| crystal | symmetry | theory | remark | result |
|---|---|---|---|---|
| Ruddlesden–Popper Ta₂SrK₂O₇ | - | a calculation of effective masses (r²SCAN on HSE06's structure, without spin-orbit coupling) | or more | heaviest principal electron mass 50 m0 |
| HfNI | Pmmn | r²SCAN+rVV10 | or more | heaviest principal electron mass 50 m0 |
| Dion–Jacobson layered perovskite Ta₃Ca₂RbO₁₀ | - | a calculation of effective masses (r²SCAN on HSE06's structure, without spin-orbit coupling) | or more | heaviest principal electron mass 50 m0; effective hole mass m_h* along the direction of largest mass 50 m0 |
| RbCa2Nb3O10 | P4/mmm | DFT (r2SCAN) | or more | heaviest principal electron mass 50 m0; effective hole mass m_h* along the direction of largest mass 50 m0 |
| trigonal Ge₂Cl | P3̄m1, trigonal | r²SCAN+D4 | or more | heaviest principal electron mass 50 m0 |
| Cd5Zr2S4Cl10 | P-3m1 | a calculation of effective masses (r²SCAN on HSE06+D3's structure, without spin-orbit coupling) | or more | heaviest principal electron mass 50 m0; effective hole mass m_h* along the direction of largest mass 50 m0 |
| LaMg2I7 | C2/m | a calculation of effective masses (r²SCAN on HSE06+D3's structure, without spin-orbit coupling) | or more | heaviest principal electron mass 50 m0 |
| tetragonal TiSrN₂ | P4/nmm, tetragonal | a calculation of effective masses (r²SCAN on HSE06's structure, without spin-orbit coupling) | or more | heaviest principal electron mass 50 m0 |
| Mo2BTeSe4 | P3m1 | r²SCAN+D4 | or more | heaviest principal electron mass 50 m0; effective hole mass m_h* along the direction of largest mass 50 m0 |
| orthorhombic SnLaI₅ | Cmcm, orthorhombic | r²SCAN+rVV10 | or more | heaviest principal electron mass 50 m0 |
| tetragonal AuCsI₂Br | I4/mmm, tetragonal | r²SCAN+rVV10 | or more | heaviest principal electron mass 50 m0 |
| orthorhombic ScOCl | Pmmn, orthorhombic | r²SCAN+rVV10 | or more | heaviest principal electron mass 50 m0 |
| HfNbHS4 | P3m1 | r²SCAN+D4 | or more | heaviest principal electron mass 50 m0; effective hole mass m_h* along the direction of largest mass 50 m0 |